First-principles data

MnHgTe2 (#160) | LAK (remark: not the ground state) | largest spin moment on one atom: 4.387 μB
HgZrNSb (#156) | MS2 (remark: doubtful) | density of states within about 0.2 eV of the Fermi level: 0.166 states/eV per atom
CrVP2 (#44) | GGA-PBEsol | density of states within about 0.2 eV of the Fermi level: 0.596 states/eV per atom | mean Fermi velocity: 2.954 10⁵ m/s
Sn3Se2 (#11) | RPBE (remark: doubtful: it includes the strain energy of another functional's geometry) | energy of formation: -0.14 eV per atom
Y2Sc2InN5 (#12) | LDA | volume: 12.4 Å³ per atom
Si3GeSn2 (#44), uniaxial ε_[001] = +1.6%, ε_⊥ = 0 | r²SCAN (remark: doubtful: the average over energy may be far from the value at the Fermi level itself, and can even change the other way) | density of states within about 0.2 eV of the Fermi level: 0.038 states/eV per atom
VFe3N (#221) | SevenNet-l3i5 (machine-learned potential) (remark: without LO-TO splitting) | top optical phonon: 563 cm⁻¹
Sc4In3N7 (#12) | r²SCAN | calculated band gap: 1.29 eV
Mn6Co2CN (#123) | GGA-PBE | density of states within about 0.2 eV of the Fermi level: 0.931 states/eV per atom | spin polarisation near the Fermi level: -36.75 % | largest spin moment on one atom: 2.577 μB
Sc2MnRh5C2 (#127) | GGA-PBE | volume: 13.2 Å³ per atom
Te2Nb2O9 (#43) | HSE06 | calculated band gap: 4.09 eV
NbC (F-43m) | MS2 | density of states within about 0.2 eV of the Fermi level: 0.447 states/eV per atom | mean Fermi velocity: 5.785 10⁵ m/s
Al4PAs2Sb (#25), under biaxial strain of +1% in the (001) plane | GGA-PBEsol | longest distance from P to its first shell of neighbours: 2.425 Å | strain normal to the (001) plane: -1.048 %
rock-salt SnAs (#225) | r2SCAN+D3(BJ) | bulk modulus: 79 GPa
PbSi4C5 (#160), under biaxial strain of -2.4% in the (0001) plane | r²SCAN | mean electron mass: 0.39 electron masses
CdZnP4 (#22), fixed CdZnAs4 cell | GGA-PBE | bulk modulus: 22 GPa
Pb2GeSn (#156) | GGA-PBE | lowest optical phonon at the zone centre (negative if imaginary): 15.17 cm⁻¹
WTaSe2Te2 (#156) | GGA-PBE (remark: doubtful: it includes the strain energy of another functional's geometry) | energy of formation: -0.38 eV per atom
Cd2Ta2O7 (Fd-3m), +1.5% biaxial strain in the (001) plane | GGA-PBEsol | density: 8.123 g/cm³ | mean distance to the nearest neighbour: 2.054 Å | shortest distance from O to its first shell of neighbours: 1.970 Å | longest distance from O to its first shell of neighbours: 2.264 Å | strain normal to the (001) plane: -1.223 %
K2ClBr (#166), under biaxial strain of +1% in the (0001) plane | r2SCAN+D3(BJ) | mean electron mass: 0.41 electron masses
WSe2, sheet | GGA-PBEsol | calculated smallest direct gap: 1.690 eV
VNbCP (#187), under biaxial strain of -1.6% in the (10-10) plane | GGA-PBEsol | density of states within about 0.2 eV of the Fermi level: 0.379 states/eV per atom | energy relative to the unstrained cell: 9.106 meV/atom | mean in-plane stress, positive in tension: -7.649 GPa
InGa3Te4 (#156) | PBE+D3(BJ) | shear modulus (Hill average): 16.88 GPa | Young's modulus (Hill average): 41.64 GPa | elastic constant C11: 66.14 GPa | elastic constant C12: 19.38 GPa | elastic constant C13: 11.62 GPa
MgCdZn2O4 (#38), +1.6% [010] uniaxial strain | vdW-DF-cx | hole mass (harmonic mean over directions): 0.537 m_e | energy relative to the unstrained cell: 1.044 meV/atom | uniaxial stress, positive in tension: 1.510 GPa